Simulation summary

Ni₅Pd₄Fe₄ [I4/m]; DFT (PBEsol); isotropic aggregate VS: 2.751 km s⁻¹; Debye temperature from elastic constants: 399.8 K
ZnAgAu₂(11-20) surface [R-3m], 8.6 Å film; SevenNet-l3i5 (machine-learned potential); surface energy σ: 0.85 J/m^2
Ga₂Co₅Fe [I4/mmm], Al(Ga), 1 in 8; vdW-DF2; mean density of states in a window of roughly ±0.4 eV centred on EF: 0.909 states/eV per atom; spin polarization near the Fermi level: -52.65 %; total spin moment per cell: 35.28 Bohr magnetons; largest local magnetic moment (spin contribution): 2.656 Bohr magnetons
Sc₂As(001) surface [P4/nmm], 14.8 Å film; PET-OMAD-S (machine-learned potential); surface energy σ: 0.95 J/m^2
Mo₂W₃Nb [P4/mmm], v(Mo)⁰, 24-atom cell, from the pure elements; DFT-LDA (remark: doubtful: it includes the strain energy of another functional's geometry); defect formation energy: 3.91 eV
Co₄TaNb₃Si₄ [Pmm2]; PET-OMat-S (machine-learned potential); E_f: -0.30 eV per atom
Ta4FeRh, (101) film, about 8 Å thick, with Co for the outermost Fe; r2SCAN meta-GGA; theoretical bandgap energy: 0.00 eV
AlW₅ [C2/m]; HISS; mean density of states in a window of roughly ±0.4 eV centred on EF: 0.369 states/eV per atom